Calculated properties

When C-site N (N<sub>C</sub>) in V<sub>4</sub>AgGaC<sub>2</sub> (#187) (1 of 8 replaced) is calculated with HSE06 hybrid DFT, the density of states within about 0.4 eV of the Fermi energy is 0.406 states/eV per atom.

When AuIn (#11) is calculated with DFT (PBEsol) (remark: doubtful: it relaxed to a cell whose proportions differ from the given one's by over 8%), the density of states within about 0.4 eV of the Fermi energy is 0.290 states/eV per atom.